Calculated properties

Task: estimate the ωB97X-D3(BJ) result for the silylation channel of the gas-phase SiH2Cl2 + Si2Cl6 reaction leading to SiH2ClSiCl3 + SiCl4.
Answer: Si-Si distance (new bond in the first product) 2.32 Å, Si-Si Mayer bond order (new bond in the first product) 0.91, q(Si) at the reaction center of product 1 (Hirshfeld) 0.25 e, interatomic distance R(Si-Cl) of the newly created bond in the second product 2.02 Å, Mayer's bond order for the new silicon-chlorine bond in the second-listed product 1.25 and q_Hirshfeld(Si) in product 2 0.34 e

Task: estimate the r2SCAN+rVV10 result for the band of the O-H stretch of OH bonded to Ga (3 modes per cell) on GaN(0001) surface with 75% of the surface Ga sites terminated by OH and 25% by H2O (1.0 nm² cell) (remark: the slab has an unscreened polarization field).
Answer: ⟨d⟩ of the stretching bonds 0.965 Å and longitudinal interatomic force constant (Cartesian IFC) of the bond 48.6 eV/Å²

Q: What does GGA-PBEsol give for the Σ9 (114)[1-10] symmetric tilt grain boundary in bcc Mo (remark: the same calculation in r2SCAN missed its lab check)?
A: The grain boundary energy per unit area is 2.046 J m-2.

Q: What does transition-state theory on PBEsol give for an isolated Ir adatom at an Ru-alloyed B-type step edge on Ir(111) (Ru in alternate edge sites) (remark: the same calculation in r2SCAN+rVV10 missed its lab check on barriers; the added element's arrangement is assumed)?
A: The intralayer hop rate per path on the terrace, 25 °C is 120000 s⁻¹, the intralayer hop rate per path on the terrace, 100 °C is 3.6e+06 s⁻¹, the intralayer hop rate per path on the terrace, 250 °C is 1.7e+08 s⁻¹ and the intralayer hop rate per path on the terrace, 400 °C is 1.4e+09 s⁻¹.

Task: estimate the ωB97M-V//ωB97X-D3(BJ) result for the gas-phase reaction CH3CH2OH + Si(OCH3)(OSiH3)3 → CH3OH + Si(OSiH3)3(OCH2CH3) (second reactant: a molecular model of a methoxy group; surface modeled: silica) (remark: not checked against measurements).
Answer: ΔH‡ (298 K, singlet path, vs. separated reactants) 65.5 kJ/mol

Task: estimate the r2SCAN + defect scattering theory result for Cd on Al's site in Al (space group Fm-3m).
Answer: dilute-limit defect resistivity per at.% 0.638 μΩ cm per at.%

Task: estimate the PBEsol on HSE06 geometries result for interstitial oxygen (O_i) in hafnium zirconate (HfZrO4) (space group Pc, #7) (polar orthorhombic phase, Hf and Zr in alternate (001) planes, charge -1, spin 1/2, about C1 symmetry, nucleus: Hf with 7 O at 2.06 to 2.22 Å, 2.07 Å from the atom with the most spin) (remark: this charge is never the stable one).
Answer: N↑ − N↓ in the atom's Voronoi cell -0.006 electrons

Q: What does r2SCAN ΔSCF on HSE06 geometries give for a Hf atom (bonded to 7 O at 2.00 to 2.56 Å; 2.0 Å into the amorphous Hf0.5Zr0.5O2 from the SiO2/Hf0.5Zr0.5O2 interface nearest the channel's lower face) in a stack of Hf0.5Zr0.5O2 on SiO2/Si(001) (remark: atoms' shifts narrowly missed their lab check; one small model of the interface; a final state kept from drawing electrons into an empty level; the frozen core made Hf's shifts 21% too large in test molecules)?
A: The EB − ⟨EB⟩ for Hf 4f (average taken inside the amorphous Hf0.5Zr0.5O2) is -0.07 eV.

Task: estimate the ωB97M-V//r2SCAN+rVV10 result for the reaction ZnCl2(THF)* + 2 H* (on O) → Zn vacancy holding 2 H + ZnCl2(THF)(g) at a top Zn atom (originally bonded to 3 O) on pristine wurtzite ZnO(10-10) (1.34 nm² cell) (remark: not checked against measurements; a state may be metastable).
Answer: desorption energy of the volatile etch product 3.27 eV

Q: What does r2SCAN+rVV10 give for anatase TiO2 with 2 Sc for Ti and 1 Mo for Ti in 8 formula units (lowest arrangement found, stress-free, space group Cm) (remark: not checked against measurements)?
A: The smallest unit-cell parameter is 3.814 Å, the middle lattice parameter is 3.821 Å, the longest lattice parameter is 9.813 Å, the volume per formula unit is 35.75 Å3 and the maximum ionic displacement relative to the ideal sites is 0.16 Å.

Task: estimate the r²SCAN result for Zn interstitial in a-Si4O5N2 (charge +2, mean over cells' lowest sites) (remark: a learned potential made the glass).
Answer: net Bader charge of Zn 1.19 e and N↑ − N↓ 0 μ_B

Q: What does r²SCAN give for a (110) slab of gallium monoarsenide (GaAs) (space group F-43m, #216) (18.0 Å slab, relaxed in the 1×1 cell, cut between atomic planes 2.00 Å apart, with Ga and As outermost on both sides) (remark: may be a surface state)?
A: The ionisation potential (vacuum level minus highest occupied level) is 5.15 eV.